First-principles data

solid Hf(C17H33N2Si2)(Me) (C17H33N2Si2 has SMILES CC(C)(C)[N-][Si](C)(C)c1cc[c-]([Si](C)(C)[N-]C(C)(C)C)c1) (molecular crystal, space group P21/c, 4 formula units per primitive cell, hypothetical packing copied from the Zr analogue) was studied in rev-vdW-DF2 (remark: this method missed its lab check on differences between like compounds; this functional's sublimation energies depend on the pseudopotentials), where its electronic sublimation energy (no vibrational corrections) equals 124.7 kJ mol⁻¹, its ΔH_subl at 298 K (est., static energy less 2RT) equals 119.8 kJ mol⁻¹, its energy cost of breaking up the lattice into free molecules without geometry relaxation equals 128.9 kJ mol⁻¹ and its molecular relaxation energy (gas-phase minimum minus isolated molecule at its crystal geometry) equals -4.2 kJ mol⁻¹.
the sublimation 1/2 Y2(C4H14NSi2)6(s) → YC12H42N3Si6(g) (C4H14NSi2 has SMILES C[SiH](C)[N-][SiH](C)C) (molecular crystal, space group P-1, 2 formula units per primitive cell) was studied in rev-vdW-DF2 (remark: this method missed its lab check on differences between like compounds; this functional's sublimation energies depend on the pseudopotentials), where its electronic sublimation energy (no vibrational corrections) equals 170.6 kJ mol⁻¹ and its subl. enthalpy (298 K) equals 163.2 kJ mol⁻¹.
Within rev-vdW-DF2, Ga(C4H10O)Cl3(cr) (SMILES code CCOCC for C4H10O) (molecular crystal, space group P21/c, 4 formula units per primitive cell, hypothetical packing copied from the Al analogue) (remark: this method missed its lab check on differences between like compounds; this functional's sublimation energies depend on the pseudopotentials) is found to have an electronic sublimation energy (no vibrational corrections) of 91.5 kJ mol⁻¹, a subl. enthalpy (298 K) of 87.2 kJ mol⁻¹, an energy cost of breaking up the lattice into free molecules without geometry relaxation of 97.8 kJ mol⁻¹ and a molecular relaxation energy (gas-phase minimum minus isolated molecule at its crystal geometry) of -6.4 kJ mol⁻¹.
the sublimation Al2(C4H7O2)2(Et)4(s) → Al2(C4H7O2)2(Et)4(g) (C4H7O2 has SMILES CC(=O)C(C)[O-]) (molecular crystal, space group P-1, 2 formula units per primitive cell, an ordered model of a disordered crystal) was studied in r²SCAN+rVV10//rev-vdW-DF2 (remark: the same calculation in rev-vdW-DF2 missed its lab check on differences between like compounds), where its electronic sublimation energy (no vibrational corrections) equals 157.0 kJ mol⁻¹ and its ΔH_subl at 298 K (est., static energy less 2RT) equals 152.1 kJ mol⁻¹.
Within rev-vdW-DF2, solid W(C5H4tBu)2H2 (molecular crystal, space group P-1, 2 formula units per primitive cell, hypothetical packing copied from the Mo analogue) (remark: this method missed its lab check on differences between like compounds; this functional's sublimation energies depend on the pseudopotentials) is found to have an electronic sublimation energy (no vibrational corrections) of 121.9 kJ mol⁻¹, a ΔH_subl at 298 K (est., static energy less 2RT) of 116.9 kJ mol⁻¹, an energy cost of breaking up the lattice into free molecules without geometry relaxation of 124.0 kJ mol⁻¹ and a molecular relaxation energy (gas-phase minimum minus isolated molecule at its crystal geometry) of -2.2 kJ mol⁻¹.
the sublimation Ga2(tBu)4(CH5N2)2(s) → Ga2(tBu)4(CH5N2)2(g) (CH5N2 has SMILES CN[NH-]) (molecular crystal, space group P21/c, 4 formula units per primitive cell) was studied in PBE0-D4//rev-vdW-DF2 (remark: the same calculation in rev-vdW-DF2 missed its lab check on differences between like compounds), where its electronic sublimation energy (no vibrational corrections) equals 118.0 kJ mol⁻¹, its ΔH_subl at 298 K (est., static energy less 2RT) equals 113.0 kJ mol⁻¹ and its DFT-D4 dispersion term in the electronic sublimation energy equals 133.4 kJ mol⁻¹.
Within r²SCAN-D4//rev-vdW-DF2, the sublimation Zr2(NMe2)8(s) → Zr2(NMe2)8(g) (molecular crystal, space group C2/c, 2 formula units per primitive cell, hypothetical packing copied from the Hf analogue) (remark: the same calculation in rev-vdW-DF2 missed its lab check on differences between like compounds) is found to have an electronic sublimation energy (no vibrational corrections) of 128.4 kJ mol⁻¹, a subl. enthalpy (298 K) of 125.4 kJ mol⁻¹ and a DFT-D4 dispersion term in the electronic sublimation energy of 87.3 kJ mol⁻¹.
solid Hf(C5Me5)(CH6B)3 (CH6B has SMILES [BH3-]C) (molecular crystal, space group P43, 4 formula units per primitive cell, hypothetical packing copied from the Zr analogue) was studied in PBE0-D4//rev-vdW-DF2 (remark: the same calculation in rev-vdW-DF2 missed its lab check on differences between like compounds), where its electronic sublimation energy (no vibrational corrections) equals 94.8 kJ mol⁻¹, its ΔH_subl at 298 K (est., static energy less 2RT) equals 89.8 kJ mol⁻¹ and its DFT-D4 dispersion term in the electronic sublimation energy equals 106.2 kJ mol⁻¹.
Within r²SCAN-D4//rev-vdW-DF2, solid C12H28GeN2S3 (SMILES CN(C)CC(C)(C)[S][Ge]1([S-])[S]C(C)(C)C[N+]1(C)C) (molecular crystal, space group P21/c, 4 formula units per primitive cell) (remark: the same calculation in rev-vdW-DF2 missed its lab check on differences between like compounds) is found to have an electronic sublimation energy (no vibrational corrections) of 124.6 kJ mol⁻¹, a ΔH_subl at 298 K (est., static energy less 2RT) of 119.6 kJ mol⁻¹ and a DFT-D4 dispersion term in the electronic sublimation energy of 75.2 kJ mol⁻¹.
Co(SiF3)(CO)4(cr) (molecular crystal, space group Cmce, 4 formula units per primitive cell) was studied in rev-vdW-DF2 (remark: this method missed its lab check on differences between like compounds; this functional's sublimation energies depend on the pseudopotentials), where its electronic sublimation energy (no vibrational corrections) equals 64.3 kJ mol⁻¹, its subl. enthalpy (298 K) equals 59.6 kJ mol⁻¹, its energy cost of breaking up the lattice into free molecules without geometry relaxation equals 66.5 kJ mol⁻¹ and its molecular relaxation energy (gas-phase minimum minus isolated molecule at its crystal geometry) equals -2.1 kJ mol⁻¹.
the sublimation 1/2 Ga2(C6H14NO)2(tBu)4(s) → GaC14H32NO(g) (C6H14NO has SMILES CC(C)(C)NCC[O-]) (molecular crystal, space group P21/c, 2 formula units per primitive cell) was studied in rev-vdW-DF2 (remark: this method missed its lab check on differences between like compounds; this functional's sublimation energies depend on the pseudopotentials), where its electronic sublimation energy (no vibrational corrections) equals 104.8 kJ mol⁻¹ and its ΔH_subl at 298 K (est., static energy less 2RT) equals 99.8 kJ mol⁻¹.
Within rev-vdW-DF2, solid Ru(C16H36Si4)(CO)3 (C16H36Si4 has SMILES C[Si](C)(C)C1=C([Si](C)(C)C)C([Si](C)(C)C)=C1[Si](C)(C)C) (molecular crystal, space group P21/c, 4 formula units per primitive cell) (remark: this method missed its lab check on differences between like compounds; this functional's sublimation energies depend on the pseudopotentials) is found to have an electronic sublimation energy (no vibrational corrections) of 131.4 kJ mol⁻¹, a ΔH_subl at 298 K (est., static energy less 2RT) of 126.4 kJ mol⁻¹, an energy cost of breaking up the lattice into free molecules without geometry relaxation of 137.4 kJ mol⁻¹ and a molecular relaxation energy (gas-phase minimum minus isolated molecule at its crystal geometry) of -6.0 kJ mol⁻¹.
solid Zn(C14H24N)(C5Me5) (C14H24N has SMILES Cc1c(C)c(C)[c-](CCCN(C)C)c1C) (molecular crystal, space group P21/c, 4 formula units per primitive cell) was studied in PBE0-D4//rev-vdW-DF2 (remark: the same calculation in rev-vdW-DF2 missed its lab check on differences between like compounds), where its electronic sublimation energy (no vibrational corrections) equals 121.3 kJ mol⁻¹, its ΔH_subl at 298 K (est., static energy less 2RT) equals 116.4 kJ mol⁻¹ and its DFT-D4 dispersion term in the electronic sublimation energy equals 133.9 kJ mol⁻¹.
solid Al(C10H18N3)H2 (C10H18N3 has SMILES CN(C)Cc1ccc(CN(C)C)[n-]1) (molecular crystal, space group P21/c, 4 formula units per primitive cell) was studied in rev-vdW-DF2 (remark: this method missed its lab check on differences between like compounds; this functional's sublimation energies depend on the pseudopotentials), where its electronic sublimation energy (no vibrational corrections) equals 101.8 kJ mol⁻¹, its ΔH_subl at 298 K (est., static energy less 2RT) equals 96.9 kJ mol⁻¹, its energy cost of breaking up the lattice into free molecules without geometry relaxation equals 104.8 kJ mol⁻¹ and its molecular relaxation energy (gas-phase minimum minus isolated molecule at its crystal geometry) equals -2.9 kJ mol⁻¹.
solid C8H22Cl2N2Si3 (SMILES C[Si](C)(C)N1CCN([Si](C)(C)C)[Si]1(Cl)Cl) (molecular crystal, space group Pbcn, 4 formula units per primitive cell) was studied in PBE0-D4//rev-vdW-DF2 (remark: the same calculation in rev-vdW-DF2 missed its lab check on differences between like compounds), where its electronic sublimation energy (no vibrational corrections) equals 98.1 kJ mol⁻¹, its ΔH_subl at 298 K (est., static energy less 2RT) equals 93.2 kJ mol⁻¹ and its DFT-D4 dispersion term in the electronic sublimation energy equals 107.7 kJ mol⁻¹.
the sublimation 1/2 In2(C8H18As)2(Et)4(s) → InAsC12H28(g) (C8H18As has SMILES CC(C)(C)[As-]C(C)(C)C) (molecular crystal, space group P2/c, 2 formula units per primitive cell) was studied in r²SCAN-D4//rev-vdW-DF2 (remark: the same calculation in rev-vdW-DF2 missed its lab check on differences between like compounds), where its electronic sublimation energy (no vibrational corrections) equals 163.7 kJ mol⁻¹ and its ΔH_subl at 298 K (est., static energy less 2RT) equals 158.7 kJ mol⁻¹.